First-principles data

Ca1 La2 P1 (11-20) in R-3m, 6.0 Å film
functional: PBEsol
calculated band gap: 0.00 eV

Mo6 Nb1 V1 in P4/mmm, point defect Ti(Mo) (site 2 of 3), 1 in 24
functional: MACE-MPA-0 (machine-learned potential)
substitution energy: -0.22 eV

Ca1 Ge1 Sr1 in P31m, point defect Ba(Sr), 1 in 9
functional: HSE06
calculated gap between filled and empty levels: 0.197 eV

Mo4 V1 (100) in C2/m, 18.9 Å film
functional: WC
density of states within about 0.2 eV of the Fermi level: 0.695 states/eV per atom